Compound & Symmetry & Case & Functional & avg. 1NN radial relaxation around the defect (+ outward, − inward) [angstrom] & Maximum host-atom displacement Δr$_{max}$ [angstrom] \\
\hline
Y2TeSe & P4mm & neutral Se vacancy, 32-atom cell & r2SCAN meta-GGA & -0.036 & 0.260 \\